{"compound": "orthorhombic Sc2Pd2HgAu", "space_group": "Amm2", "method": "MS-PBEl", "volume [Å³ per atom]": 18.0}
{"compound": "tetragonal Al2SnTe", "space_group": "I-42d", "method": "DFT (LDA)", "remark": "doubtful: it includes the strain energy of another functional's geometry", "formation energy [eV per atom]": -0.08}
{"compound": "hexagonal CaCdAsH", "space_group": "P63mc", "system": "ε = +1.5% along [11-20], all other strain components zero", "method": "DFT-PBEsol", "lowest optical phonon at the zone centre (negative if imaginary) [cm⁻¹]": 58.99}
{"compound": "rhombohedral Na3MnH6", "space_group": "R-3", "method": "DFT-HSE06", "magnetic moment [μB per atom]": 0.20}
{"compound": "trigonal TiMnTe4", "space_group": "P-3m1", "system": "at 1 GPa", "method": "rVV10", "volume [Å³ per atom]": 26.5}
{"compound": "ZrTi4C5", "space_group": "I4/m", "method": "MS-PBEl", "remark": "doubtful: it includes the strain energy of another functional's geometry", "formation energy [eV per atom]": -0.86}
{"compound": "CsScSe2", "space_group": "C2/c", "method": "DFT-PBEsol", "electron effective mass [electron masses]": 1.45}
{"compound": "tetragonal Ta2CrRu", "space_group": "P4/mmm", "method": "SevenNet-0 (machine-learned potential)", "bulk modulus [GPa]": 257}